DFT results

Calculations on the (11-20) surface of SnSi3 [P3m1] (8.0 Å film, hydrogen-capped) with HSE06 yield an EA of 2.93 eV.
Calculations on a two-dimensional crystal of rhombohedral indium monoselenide [R3m, no. 160] (2 monolayers) with LDA (VWN) yield a calculated minimum direct band gap of 0.991 eV. In experiments on bulk InSe (rhombohedral, R3m), the smallest direct gap is 1.35 eV.
Calculations on tetragonal Ru$_{2}$Co$_{3}$Si$_{5}$(110) [P4/mmm, no. 123] (t$_{film}$ = 4.1 Å) with PBE (remark: doubtful: it includes the strain energy of another functional's geometry) yield a surface formation energy of 1.39 J/m2.
With PET-OMat-S (machine-learned potential), we obtain for a neutral Pt-on-Ru antisite in RuPt2 [Immm] (27-atom cell, Pt-rich) a formation energy E$_{f}$ of 0.00 eV.